Computed values

According to PBEsol, Co₃Al (Fm-3m, #225) has a mean density of states in a window of roughly ±0.4 eV centred on EF of 1.164 states/eV per atom, a degree of spin polarisation around EF of -64.52 % and a largest atomic spin magnetic moment of 1.723 μB.
At the SCAN level, the (010) surface of Mg2SSe (Pmmn) (21.3 Å film) shows a CBM depth below vacuum of 2.7 eV.
According to rev-vdW-DF2, Ag_Rh (next to 8 Cu and 4 Rh) in Rh₃Cu₄ (I4/mmm, #139) (16.7% Ag) has a mean density of states in a window of roughly ±0.4 eV centred on EF of 0.779 states/eV per atom.
At the SevenNet-0+D3(BJ) (machine-learned potential) level, Ti₃NiPt₃Bi₄ (Cm, #8) shows a polycrystalline transverse sound velocity of 1.305 km s⁻¹ and a θD^el of 158.1 K.
According to r²SCAN+rVV10, CaPd₄In₂ (P4₂/mnm, #136) has a formation energy of -0.6 eV per atom.
According to r²SCAN, N substituting for O (site 2 of 3) in Ba2Ir3O8 (C2/m) (1 in 16) (remark: doubtful: the average over energy may be far from the value at the Fermi level itself, and can even change the other way) has a mean density of states in a window of roughly ±0.4 eV centred on EF of 0.426 states/eV per atom.
At the LDA level, As_O (site 3 of 3) in InMoO₄F (C2/m, #12) (1 in 16) shows a net spin magnetization integrated over the cell of 1 μB and a largest atomic spin magnetic moment of 0.644 μB.
At the SevenNet-0+D3(BJ) (machine-learned potential) level, Baᵢ⁰ in Ba₃Ti₂PbO₉ (P-3m1, #164) (30-atom cell, from the pure elements) shows a formation enthalpy of 3.8 eV.
At the r²SCAN level, the (100) face of Pt₂CuIn (I4/mmm, #139) (6.0 Å film) shows an average nearest-neighbor distance of 2.683 Å, a film thickness measured between the outermost atomic centers of 4.520 Å and a smallest interatomic separation of 2.620 Å.
According to r²SCAN, a neutral C vacancy (site 1 of 2) in Ge3C2 (I-4m2) (50-atom cell) has an average outward displacement of the defect's nearest neighbors of -0.157 Å and a maximum host-atom displacement Δr_max of 0.268 Å.
According to HSE06, the (110) face of RhInBi (F-43m, #216) (6.8 Å film) has a workfunction of 4.3 eV.
At the PBEsol level, La₂RuZn₄ (P4/nmm, #129) shows an average volume per atom of 19 Å3/atom.
At the vdW-DF-cx level, a (10-10) thin film of Ag₂CrO₂ (about 10 Å thick) shows a magnetic moment of 0.5 μB per atom.
At the HSE06 level, Ta_Nb (next to 1 As and 5 P) in ordered NbAs₀.₅P₀.₅ (Pc, #7) (1 in 16) (remark: doubtful: it includes the strain energy of another functional's geometry) shows a substitution energy E_sub of 0.2 eV.
At the r²SCAN+rVV10 level, a neutral Cs vacancy in Cs2NaCrF6 (Fm-3m) (40-atom cell, from the pure elements) shows a formation enthalpy of 5.3 eV.
At the r²SCAN level, CaCu₆Al₆ (C2/m, #12) shows a mean density of states in a window of roughly ±0.4 eV centred on EF of 0.266 states/eV per atom.
At the HSE12s level, the (010) face of SrCa₃Zn (Cm, #8) (8.2 Å film) shows a workfunction of 2.7 eV.
According to PBEsol, the (110) surface of PbO2 (C2/m) (8.8 Å film) has a surface formation energy of 1.1 J/m2.
According to HSE06, ScBiO₄ (P2/c, #13) has a calculated VBM–CBM gap of 2.8 eV.
According to PBEsol+DMFT, FeZrBr₆ (C2/m, #12) has a largest long-lived d-shell local moment in the paramagnetic state of 3.911 μB and a maximum short-time (τ = 0) d-shell moment of 3.946 μB.
At the r²SCAN level, Ga_Al (site 1 of 2) in HfZrPd₂Cu₂Al₂ (P-4m2, #115) (1 in 8) shows a substitution energy E_sub of 0.3 eV.
According to HSE06, CoMg₄ (Pm-3m, #221) has a K0 of 46 GPa.
At the PBEsol level, the (010) face of MgRh₃In₂ (Cmmm, #65) (6.7 Å film) shows a mean density of states in a window of roughly ±0.2 eV centred on EF of 0.611 states/eV per atom.
According to r²SCAN+SOC, the (100) face of NpCuPO (P4/nmm, #129) (3.7 Å film) has a magnetic moment of 0.8 μB per atom.